Calculated properties

Q: What does PBE0-D3(BJ) give for the gas-phase reaction Al(N(CH3)2)2Cl → AlH(N(CH3)2)Cl + CH3NCH2 (remark: not checked against measurements)?
A: The ΔH_rxn at 298 K is 174.7 kJ/mol and the entropy change of the reaction at 298 K and 1 bar is 171 J/(mol K).

Q: What does ωB97M-V//ωB97X-D3(BJ) give for the gas-phase reaction Al(CH3CH(CH3)O)(CH3)2 + SiF(OH)(OSiH3)2 → Al(OSiF(OSiH3)2)(CH3CH(CH3)O)(CH3) + CH4 (second reactant: a molecular model of a silanol beside a fluoride; surface modeled: silica) (remark: not checked against measurements; the new group bends back onto the metal, which a surface may not allow)?
A: The heat of reaction ΔH at 298 K is -180.4 kJ/mol, the reaction Gibbs free energy (T = 100 °C, p = 1 bar) is -136.9 kJ/mol, the reaction Gibbs free energy (T = 200 °C, p = 1 bar) is -126.2 kJ/mol, the reaction Gibbs free energy (T = 300 °C, p = 1 bar) is -115.5 kJ/mol and the reaction Gibbs free energy (T = 400 °C, p = 1 bar) is -104.8 kJ/mol.

Task: estimate the optB88-vdW//PBE0-D3(BJ) result for the gas-phase reaction AlH2(iPr-amd) → AlH(CH3CH(CH3)NC(CH2)NCH(CH3)CH3) + H2 (iPr-amd: N,N'-diisopropylacetamidinate) (remark: not checked against measurements).
Answer: ΔH_rxn at 298 K 146.7 kJ/mol

Task: estimate the PBE0-D3(BJ)//ωB97X-D3(BJ) result for the gas-phase oxidative addition Ru(dmbd)(CO)2 + HCl → RuH(dmbd)Cl(CO)2 (dmbd: 2,3-dimethylbutadiene) (remark: the same calculation in ωB97M-V missed its lab check on transition metals' reaction enthalpies; a species has a lower, rearranged form; the path may end in a higher isomer of the product).
Answer: heat of reaction ΔH at 298 K -96.2 kJ/mol

Q: What does r2SCAN-D4//PBE0-D3(BJ) give for the gas-phase reaction La(OtBu)3 + NH3 → La(NH2)(OtBu)2 + tBuOH (remark: not checked against measurements)?
A: The heat of reaction at 298 K (ΔH, negative if exothermic) is 92.6 kJ/mol.

Q: What does PBE0-D3(BJ) give for the gas-phase reaction Al(CH3CH(CH3)O)I2 → Al(CH3CHO)I2 + CH3 (remark: not checked against measurements)?
A: The ΔH_rxn at 298 K is 349.3 kJ/mol and the entropy change of the reaction at 298 K and 1 bar is 175 J/(mol K).

Q: What does ωB97M-V//PBE0-D3(BJ) give for the gas-phase reaction TeH(SMe) → Te + MeSH (remark: not checked against measurements; spin-orbit coupling is treated only roughly)?
A: The heat of reaction at 298 K (ΔH, negative if exothermic) is 111.2 kJ/mol, the Δ_rG (298 K, 1 bar) is 78 kJ/mol, the Δ_rG (500 K, 1 bar) is 55 kJ/mol and the Δ_rG (700 K, 1 bar) is 33 kJ/mol.

Task: estimate the r2SCAN-D4//PBE0-D3(BJ) result for the gas-phase reaction BH2OC(CF3)(CHC(CF3)(O)) → BHOC(CF3)(CHC(CF3)(O)) + H (remark: not checked against measurements).
Answer: ΔH_rxn at 298 K 178.6 kJ/mol

Task: estimate the CCSD(T)//ωB97X-D3(BJ) result for the ligand-exchange pathway from NbF5 + AlH(CH3)2 to NbHF4 + Al(CH3)2F in the gas phase (remark: not checked against measurements).
Answer: heat of reaction ΔH at 298 K -38.8 kJ/mol

Q: What does r2SCAN-D4//PBE0-D3(BJ) give for the gas-phase reaction Hf(NMe2)3(NiPr2) → HfH(NMe2)3 + iPrN=CMe2 (remark: not checked against measurements)?
A: The heat of reaction at 298 K (ΔH, negative if exothermic) is 164.3 kJ/mol.

Task: estimate the PBE0-D3(BJ) result for the gas-phase reaction Se(iPr)2 → SeH(iPr) + propene (remark: not checked against measurements).
Answer: heat of reaction at 298 K (ΔH, negative if exothermic) 98.1 kJ/mol and ΔrS(298 K, 1 bar) 189 J/(mol K)

Q: What does ωB97M-V//ωB97X-D3(BJ) give for the ligand-exchange pathway from SiF4 + AlH(CH3)2 to SiHF3 + Al(CH3)2F in the gas phase (remark: not checked against measurements)?
A: The heat of reaction ΔH at 298 K is -52.8 kJ/mol, the reaction Gibbs free energy (T = 100 °C, p = 1 bar) is -59.4 kJ/mol, the reaction Gibbs free energy (T = 200 °C, p = 1 bar) is -61.0 kJ/mol, the reaction Gibbs free energy (T = 300 °C, p = 1 bar) is -62.5 kJ/mol and the reaction Gibbs free energy (T = 400 °C, p = 1 bar) is -64.1 kJ/mol.

Task: estimate the r2SCAN-D4//PBE0-D3(BJ) result for the gas-phase reaction GeF4 + H2O → GeF3(OH) + HF (remark: not checked against measurements).
Answer: heat of reaction at 298 K (ΔH, negative if exothermic) 14.4 kJ/mol

Q: What does r2SCAN-D4//ωB97X-D3(BJ) give for the gas-phase reaction SiCl(CH3)3 + SiF(OH)(OSiH3)2 → Si(CH3)3(OSiF(OSiH3)2) + HCl (second reactant: a molecular model of a silanol beside a fluoride; surface modeled: silica) (remark: not checked against measurements)?
A: The heat of reaction ΔH at 298 K is -17.7 kJ/mol.

Task: estimate the CCSD(T)//PBE0-D3(BJ) result for the gas-phase reaction AlH2(NHtBu) → AlH2(NH2) + Me2C=CH2 (remark: not checked against measurements).
Answer: heat of reaction at 298 K (ΔH, negative if exothermic) 58.2 kJ/mol

Q: What does PBE0-D3(BJ) give for the gas-phase reaction IrCl(CO)2 + NH3 → Ir(NH2)(CO)2 + HCl (remark: not checked against measurements)?
A: The heat of reaction at 298 K (ΔH, negative if exothermic) is 53.6 kJ/mol and the ΔrS(298 K, 1 bar) is -9 J/(mol K).